Computed values

| Compound | Space group | Theory | Result |
|---|---|---|---|
| NiCu2Pt | P4/mmm | EAM (force field) | C44 87.38 GPa; Poisson's ratio (Voigt–Reuss–Hill average) 0.352; v_L (polycrystal) 4.375 km s⁻¹; S-wave velocity of the polycrystalline material 2.088 km s⁻¹; Debye temperature Θ_D from the average sound velocity 308.1 K |
| rhombohedral AlMo3Zr2 | R-3m, rhombohedral | SevenNet-0 (machine-learned potential) | C44 34.85 GPa; Poisson's ratio (Voigt–Reuss–Hill average) 0.399; v_L (polycrystal) 5.316 km s⁻¹; S-wave velocity of the polycrystalline material 2.179 km s⁻¹; Debye temperature Θ_D from the average sound velocity 279.1 K |
| tetragonal MgGeBi2 | I-42d, tetragonal | PBEsol | C44 15.58 GPa; Poisson's ratio (Voigt–Reuss–Hill average) 0.356; v_L (polycrystal) 2.872 km s⁻¹; S-wave velocity of the polycrystalline material 1.357 km s⁻¹; Debye temperature Θ_D from the average sound velocity 140.2 K |
| hexagonal MoCaB4 | P6/mmm, hexagonal | SevenNet-0 (machine-learned potential) | C44 90.37 GPa; Poisson's ratio (Voigt–Reuss–Hill average) 0.259; v_L (polycrystal) 7.462 km s⁻¹; S-wave velocity of the polycrystalline material 4.255 km s⁻¹; Debye temperature Θ_D from the average sound velocity 650.0 K |
| cubic ZnCuZrMg | F-43m, cubic | HSE06 | C44 72.41 GPa; Poisson's ratio (Voigt–Reuss–Hill average) 0.260; v_L (polycrystal) 5.250 km s⁻¹; S-wave velocity of the polycrystalline material 2.991 km s⁻¹; Debye temperature Θ_D from the average sound velocity 385.5 K |
| CsRbCaH4 | I4mm | PET-OMAD-S+D3(BJ) (machine-learned potential) | C44 12.27 GPa; Poisson's ratio (Voigt–Reuss–Hill average) 0.198; v_L (polycrystal) 3.627 km s⁻¹; S-wave velocity of the polycrystalline material 2.226 km s⁻¹; Debye temperature Θ_D from the average sound velocity 268.7 K |
| cubic ordered Ba0.5Ca0.5Zn0.5Cd0.5 | F-43m, cubic | PBEsol | C44 17.02 GPa; polarization-averaged intraband plasma energy 3.819 eV; orientation-averaged ρλ product 16.82 10⁻¹⁶ Ω m²; Poisson's ratio (Voigt–Reuss–Hill average) 0.287; v_L (polycrystal) 3.121 km s⁻¹; S-wave velocity of the polycrystalline material 1.706 km s⁻¹ |
| rhombohedral InAuSb | R-3m, rhombohedral | MACE-MPA-0 (machine-learned potential) | C44 14.58 GPa; Poisson's ratio (Voigt–Reuss–Hill average) 0.443; v_L (polycrystal) 2.799 km s⁻¹; S-wave velocity of the polycrystalline material 0.894 km s⁻¹; Debye temperature Θ_D from the average sound velocity 102.4 K |
| TaNi2P2 | P-3m1 | MACE-MPA-0 (machine-learned potential) | C44 55.37 GPa; Poisson's ratio (Voigt–Reuss–Hill average) 0.329; v_L (polycrystal) 5.170 km s⁻¹; S-wave velocity of the polycrystalline material 2.610 km s⁻¹; Debye temperature Θ_D from the average sound velocity 365.5 K |
| calcite lutetium borate | - | r²SCAN | C44 74.42 GPa; Poisson's ratio (Voigt–Reuss–Hill average) 0.308; v_L (polycrystal) 6.093 km s⁻¹; S-wave velocity of the polycrystalline material 3.209 km s⁻¹; Debye temperature Θ_D from the average sound velocity 475.5 K |
| rhombohedral ScSr2 | R-3m, rhombohedral | PET-MAD-S 1.6 (machine-learned potential) | C44 8.86 GPa; Poisson's ratio (Voigt–Reuss–Hill average) 0.320; v_L (polycrystal) 2.914 km s⁻¹; S-wave velocity of the polycrystalline material 1.499 km s⁻¹; Debye temperature Θ_D from the average sound velocity 145.9 K |
| tetragonal Co2YSiP | I4mm, tetragonal | SevenNet-l3i5 (machine-learned potential) | C44 71.66 GPa; Poisson's ratio (Voigt–Reuss–Hill average) 0.300; v_L (polycrystal) 6.114 km s⁻¹; S-wave velocity of the polycrystalline material 3.268 km s⁻¹; Debye temperature Θ_D from the average sound velocity 447.6 K |
| tetragonal InIr2W | P4/mmm, tetragonal | PET-MAD-S 1.6 (machine-learned potential) | C44 75.65 GPa; Poisson's ratio (Voigt–Reuss–Hill average) 0.300; v_L (polycrystal) 4.425 km s⁻¹; S-wave velocity of the polycrystalline material 2.364 km s⁻¹; Debye temperature Θ_D from the average sound velocity 312.2 K |
| trigonal ZnHg2Mg3Te6 | P3m1, trigonal | PET-MAD-S 1.6 (machine-learned potential) | C44 11.44 GPa; Poisson's ratio (Voigt–Reuss–Hill average) 0.341; v_L (polycrystal) 3.218 km s⁻¹; S-wave velocity of the polycrystalline material 1.582 km s⁻¹; Debye temperature Θ_D from the average sound velocity 164.1 K |
| hexagonal Al6HfY | P-6m2, hexagonal | PET-OMat-S (machine-learned potential) | C44 63.33 GPa; Poisson's ratio (Voigt–Reuss–Hill average) 0.276; v_L (polycrystal) 5.397 km s⁻¹; S-wave velocity of the polycrystalline material 3.003 km s⁻¹; Debye temperature Θ_D from the average sound velocity 378.3 K |
| tetragonal Ni2ZrSi2 | I4/mmm, tetragonal | PET-OMAD-S (machine-learned potential) | C44 89.98 GPa; Poisson's ratio (Voigt–Reuss–Hill average) 0.324; v_L (polycrystal) 6.258 km s⁻¹; S-wave velocity of the polycrystalline material 3.196 km s⁻¹; Debye temperature Θ_D from the average sound velocity 448.6 K |